DFT results

compound, symmetry, case, method, result
UNi4In, F-43m, (100) surface, r²SCAN, H adsorption energy (r2SCAN) -0.55 eV; O adsorption energy (r2SCAN) -1.48 eV; r2SCAN adsorption energy of H relative to that of O 0.93 eV
Pd6Ag3Sb, C2/m, slab: large, r²SCAN, H adsorption energy (r2SCAN) -0.55 eV; S adsorption energy (r2SCAN) -1.235 eV; r2SCAN adsorption energy of H relative to that of S 0.68 eV
CuSbAs2(110) slab, I-42d, slab: large, r²SCAN, H adsorption energy (r2SCAN) -0.468 eV
Ca4Ga3Ge(001) slab, Pmm2, -, r²SCAN, H adsorption energy (r2SCAN) -0.46 eV; O adsorption energy (r2SCAN) -1.75 eV; r2SCAN adsorption energy of H relative to that of O 1.29 eV
Sr3FeN3(0001) slab, P6_3/m, -, r²SCAN, H adsorption energy (r2SCAN) -0.97 eV; DFT-r2SCAN NH2 adsorption energy -1.39 eV; E_ads(H) − E_ads(NH2) (r²SCAN) 0.42 eV
η-Ta2N3(100) slab, -, -, r²SCAN, H adsorption energy (r2SCAN) -1.08 eV; DFT-r2SCAN OH adsorption energy -1.151 eV; E_ads(H) − E_ads(OH) (r²SCAN) 0.07 eV
LaIrO4(100) slab, P2_1/c, -, r²SCAN, H adsorption energy (r2SCAN) -1.63 eV
Pd4SiAs(001) slab, Pnma, -, r²SCAN, H adsorption energy (r2SCAN) -0.20 eV; S adsorption energy (r2SCAN) -0.97 eV; r2SCAN adsorption energy of H relative to that of S 0.77 eV
Co2ZnGe(110) slab, Fm-3m, -, r²SCAN, H adsorption energy (r2SCAN) -0.72 eV; S adsorption energy (r2SCAN) -1.85 eV; r2SCAN adsorption energy of H relative to that of S 1.13 eV
Nd3Te2, Pnma, -, r²SCAN, H adsorption energy (r2SCAN) -1.208 eV; DFT-r2SCAN CO adsorption energy -3.17 eV; E_ads(H) − E_ads(CO) (r²SCAN) 1.96 eV
PuMoC2, Pnma, (101) surface, r²SCAN, H adsorption energy (r2SCAN) -0.52 eV; DFT-r2SCAN OH adsorption energy -1.972 eV; E_ads(H) − E_ads(OH) (r²SCAN) 1.46 eV
TlCu2O2(110) slab, Imma, -, r²SCAN, H adsorption energy (r2SCAN) -0.81 eV; S adsorption energy (r2SCAN) 0.40 eV; r2SCAN adsorption energy of H relative to that of S -1.21 eV